Calculated properties

We ran r2SCAN+rVV10 on CuO2 [Pnnm] and found that its calculated E$_{gap}$ is 0.0 eV.
We ran r²SCAN on Hf$_{19}$C$_{12}$Te$_5$ [P$\bar{6}$2m] and found that its net magnetization is 0.0 Bohr magnetons per atom.
We ran r2SCAN+rVV10 on a (10$\bar{1}$)-oriented surface of Ga$_6$Te$_5$Se [P$\bar{1}$] and found that its surface formation energy is 0.1 J/m².
We ran r²SCAN on Ag$_3$TaO$_4$ [P4$_1$22] and found that its cell volume per atom is 14 Å^3/atom.
We ran r2SCAN+rVV10 on Ge3W2MoO12 [C2/m] and found that its net magnetization is 0.0 Bohr magnetons per atom.
We ran r2SCAN+rVV10 on CsLi3Ba4As3 [P3m1] (remark: the magnetic order is undecided) and found that its largest site-resolved magnetic moment is 0.12 μ_B, its μ$_{0M}$ is 0.03 T and its abs(P(E$_F$)) is 20 %.
When CoO (Fm-3m) is measured, the density is 6.44 g/cm³ (rock salt, 303 K, X-ray density). We ran HSE on rock-salt cobalt(II) oxide [Fm$\bar{3}$m] and found that its calculated E$_g$ (direct) is 4.23 eV, its calculated density is 6.48 g/cm3 and its energy above the convex hull of competing phases is 37 meV per atom.
When tin diselenide [Fd$\bar{3}$m] (carriers: electrons) is calculated with HSE06 with spin-orbit coupling where it matters, at 300 K, the density of states effective mass for electrons m$_{de}$ with the HSE06 hybrid functional is 0.50 m_e.